PBEsol run on tetragonal CsLi2TaS4 (space group I-42m) finished: mean electron mass = 1.39 m_e
PET-OMAD-S (machine-learned potential) run on monoclinic Al2PAs (space group C2/m) finished: shear modulus (Hill average) = 33.16 GPa, Young's modulus (Hill average) = 85.43 GPa, Poisson's ratio (Hill average) = 0.288, Vickers hardness (empirical estimate) = 5.007 GPa, longitudinal speed of sound in a polycrystal = 6.120 km/s, transverse speed of sound in a polycrystal = 3.338 km/s
PBEsol run on monoclinic Mg2Zn2SeTe3 (space group Cm) (remark: without LO-TO splitting) finished: top optical phonon = 291 cm-1
DD-r2SCANH run on bixbyite diindium trioxide, +3% biaxial strain in the (111) plane finished: computed band gap = 3.2 eV; vs expt.: unstrained In2O3 (Ia-3): band gap = 2.61 eV (indirect)
MACE-MPA-0 (machine-learned potential) run on Ta3NbSb4O4 (space group P1) finished: shear modulus (Hill average) = 28.14 GPa, Young's modulus (Hill average) = 75.71 GPa, Poisson's ratio (Hill average) = 0.345, longitudinal speed of sound in a polycrystal = 3.643 km/s, transverse speed of sound in a polycrystal = 1.772 km/s, elastic Debye temperature = 224.8 K
rSCAN run on CdRhNiSn (space group F-43m) (remark: doubtful: it includes the strain energy of another functional's geometry) finished: energy of formation = -0.2 eV/atom
SCAN+rVV10 run on AgGaGeSe4 (space group I-4), +2.4% uniaxial strain along [100] finished: energy relative to the unstrained cell = 1.549 meV/atom, uniaxial stress, positive in tension = 0.818 GPa
HSE06 run on epsilon-Ag3Sn, -0.75% uniaxial strain along [010] finished: computed band gap = 0.0 eV; vs expt.: unstrained Ag3Sn (Pmmn): band gap = 0 eV (a metal, no gap)